According to DFT (r2SCAN), a neutral Ac vacancy in NaAcFeH6 (P3m1) (54-atom cell, from the pure elements) has a formation energy E$_f$ of 5.18 eV.
At the hybrid DFT (HSE06) level, a neutral Al-on-Ti antisite in TiNiAl2 (P3m1) (36-atom cell, from the pure elements) (remark: doubtful: it includes the strain energy of another functional's geometry) shows a formation energy E$_f$ of -0.58 eV.
At the DFT (PBEsol) level, neutral antisite S on the Tl sublattice in Cu$_4$TlS$_3$ (P4/mmm, #123) (32-atom cell, μ$_i$ = μ$_i$(pure element)) shows a formation energy E$_f$ of 1.72 eV.
According to hybrid DFT (HSE06), a neutral Sb-site vacancy in Na$_3$Mn$_2$SbO$_6$ (C2/m, #12) (48-atom cell, μ$_i$ = μ$_i$(pure element)) (remark: doubtful: two programs disagree under PBEsol) has a formation energy E$_f$ of 4.33 eV.
According to hybrid DFT (HSE06), neutral antisite C on the Si sublattice (site 6 of 10) in ordered Ge$_{0.5}$Si$_{6.5}$C (Cm, #8) (32-atom cell, μ$_i$ = μ$_i$(pure element)) (remark: doubtful: it includes the strain energy of another functional's geometry) has a formation energy E$_f$ of 1.28 eV.
At the DFT (LDA) level, a neutral Sn-site vacancy in SnZnGe$_2$O$_6$ (R3, #146) (40-atom cell, μ$_i$ = μ$_i$(pure element)) (remark: doubtful: it includes the strain energy of another functional's geometry) shows a formation energy E$_f$ of -2.55 eV.
According to DFT (PBEsol), neutral antisite Zn on the Ru sublattice in RuPtZnAl (F$\bar{4}$3m, #216) (32-atom cell, μ$_i$ = μ$_i$(pure element)) (remark: doubtful) has a formation energy E$_f$ of 0.28 eV.
At the DFT (LDA) level, a neutral Sn-site vacancy in K$_2$CdSn (Cmcm, #63) (32-atom cell, μ$_i$ = μ$_i$(pure element)) (remark: doubtful) shows a formation energy E$_f$ of 1.38 eV.